the gas-phase ion-pair formation e⁻ + EtC≡CEt → CH3CH2CCCH2⁺ + CH3⁻ + e⁻ (parent molecule: 3-hexyne) was studied in r2SCAN-D4//ωB97X-D3(BJ) (remark: not checked against measurements), where its thermochemical reaction threshold ΔE(0 K) equals 10.72 eV.

Within B2GP-PLYP-D3(BJ)//ωB97X-D3(BJ), the gas-phase dissociative ionization e⁻ + HfCpMe → HfMe⁺ + Cp + 2 e⁻ (remark: not checked against measurements) is found to have a thermochemical reaction threshold ΔE(0 K) of 10.84 eV.